Cl adsorbed on clean InP(110), coverage 12.2 nm⁻², removal of one surface atom as InCl(g), 1.47 nm² cell; RPBE//r²SCAN+rVV10 (remark: not checked against measurements; a rebuilt layer, which a real surface needn't reach; an upper bound); E_removal (easiest site found, any ligands from the surface) 0.99 eV